Relaxed structures from a DFT study of the aqueous cleavage of the Ge-O bond of Ge(GeH3)3-OH (a cluster model of germanium) by water; 3 further explicit waters

They can include metastable forms and fragments. Learned potentials proposed many of the starting structures.

The reactants' complex (4 Ge, 18 H and 5 O atoms, singlet), relaxed in B3LYP-D4 in a continuum of water:
27
pbc="F F F"
Ge -1.9 -0.74 -0.336
Ge 0.471 -1.341 -0.48
Ge 1.019 -3.197 1.014
Ge 1.224 -1.604 -2.785
O 1.464 0.107 0.104
O 0.695 0.597 2.683
O -1.198 2.527 2.334
O -1.413 3.065 -0.337
O 0.916 2.214 -1.47
H -2.234 -0.168 1.056
H -2.282 0.308 -1.403
H -2.765 -1.998 -0.567
H 0.249 -4.467 0.599
H 0.626 -2.835 2.462
H 2.532 -3.5 0.979
H 0.448 -2.748 -3.467
H 2.732 -1.923 -2.84
H 0.968 -0.297 -3.566
H 0.228 -0.208 2.954
H -0.011 1.287 2.588
H 1.224 0.314 1.043
H -1.27 2.742 1.368
H -0.962 3.363 2.763
H -0.585 2.756 -0.789
H -2.109 2.484 -0.679
H 0.78 1.817 -2.344
H 1.154 1.444 -0.883

An intermediate (4 Ge, 18 H and 5 O atoms, singlet), relaxed in B3LYP-D4 in a continuum of water:
27
pbc="F F F"
Ge 1.226 -2.387 2.052
Ge 0.409 -0.646 0.544
Ge 2.176 0.653 -0.543
Ge -2.037 -0.561 0.475
O 0.425 0.928 2.138
O -0.633 -0.227 -2.89
O 0.426 -1.953 -1.253
O -0.675 2.79 0.674
O -0.685 2.061 -1.771
H 2.759 -2.309 2.192
H 0.844 -3.774 1.499
H 0.587 -2.207 3.443
H 3.508 0.067 -0.022
H 2.139 0.495 -2.071
H 2.112 2.138 -0.155
H -2.531 -0.276 1.909
H -2.619 0.491 -0.479
H -2.528 -1.96 0.045
H -0.147 0.704 2.89
H -0.658 0.713 -2.425
H -1.552 -0.428 -3.118
H -0.147 -2.731 -1.158
H -0.012 -1.357 -1.954
H -1.603 2.945 0.901
H -0.023 1.704 1.659
H -0.679 2.486 -0.328
H -0.08 2.64 -2.256
